r2SCAN with HSE06 band edges gives a trinickel boride contact on aluminum nitride (0001) (remark: this method failed its lab check) an n-type Schottky barrier height of 2.92 eV and a p-type Schottky barrier height of 2.69 eV.
r2SCAN+rVV10 with HSE06 band edges gives cubic lanthanum monosulfide (100)/orthorhombic rhodium(III) sulfide (100) (remark: this method failed a lab check: a barrier's change between two metals on one substrate) an n-type Schottky barrier height of 0.50 eV and a p-type Schottky barrier height of 0.64 eV.
r2SCAN with HSE06 band edges gives Zr2Ni on CdS(0001) (remark: this method failed its lab check) an n-type Schottky barrier height of -0.33 eV and a p-type Schottky barrier height of 2.50 eV.
r2SCAN with HSE06 band edges gives an yttrium monosilicide contact on In2AsP(001) (remark: this method failed a lab check: a barrier's change between two contacts on one III–V crystal; this method failed a lab check: a barrier's change between two nitrides or other such compounds on Si or Ge) an n-type Schottky barrier height of -0.12 eV and a p-type Schottky barrier height of 0.87 eV.
r2SCAN with HSE06 band edges predicts that a Hf2Au contact on F-terminated diamond(001) (remark: this method failed its lab check) has an n-type Schottky barrier height of 1.38 eV and a p-type Schottky barrier height of 3.91 eV.
r2SCAN+rVV10 with HSE06 band edges predicts that hexagonal aluminum diboride (0001)/tetragonal Si3Ge(112) [diamond structure (110)] (remark: this method failed a lab check: a barrier's change between two metals on one substrate) has an n-type Schottky barrier height of 0.36 eV and a p-type Schottky barrier height of 0.47 eV.
r2SCAN+rVV10 with HSE06 band edges gives cubic trivanadium silicide (110)/antifluorite potassium sulfide (111) (remark: this method failed a lab check: a barrier's change between two metals on one substrate) an n-type Schottky barrier height of 0.38 eV and a p-type Schottky barrier height of 2.97 eV.
r2SCAN+rVV10 with HSE06 band edges predicts that cubic LuMg(100)/hexagonal indium nitride (10-10) (remark: this method failed a lab check: a barrier's change between two metals on one substrate) has an n-type Schottky barrier height of -1.15 eV and a p-type Schottky barrier height of 1.83 eV.
r2SCAN with HSE06 band edges gives a LaPt5 contact on zinc oxide (10-10) (remark: this method failed its lab check) an n-type Schottky barrier height of 0.00 eV and a p-type Schottky barrier height of 2.50 eV.
r2SCAN with HSE06 band edges gives an Er5Si3 contact on silicon(001), with segregated Y (remark: this method failed its lab check; 4f levels left out) an n-type Schottky barrier height of 0.21 eV and a p-type Schottky barrier height of 0.91 eV.
r2SCAN with hybrid band edges predicts that the interface between amorphous P0.9Pr0.1O2.4 and gallium nitride (remark: a learned potential made the glass; this method failed a lab check: barrier for electrons; 4f levels left out) has a ΔE_c (insulator relative to the semiconductor) of 5.148 eV.
r2SCAN with HSE06 band edges predicts that a Nb3Pt contact on silicon(111) (remark: this method failed its lab check) has an n-type Schottky barrier height of 0.50 eV and a p-type Schottky barrier height of 0.62 eV.